Compound & System & Functional & Unit-cell edge length a [Å] & Mean distance between the dopant and its 13 nearest neighbours [Å] & ΔV/V (per-atom volumes) [%] \\
\hline
gamma-brass Au₅Cd₈ & silver-for-gold substitution (13-fold site), 1 in 10 & DFT (r2SCAN) & 10.01 & 3.055 & 0.090 \\